{"formula": "Pd6PbSe2", "sg": "I4mm", "xc": "r²SCAN", "net magnetic moment [μB per atom]": 0.0}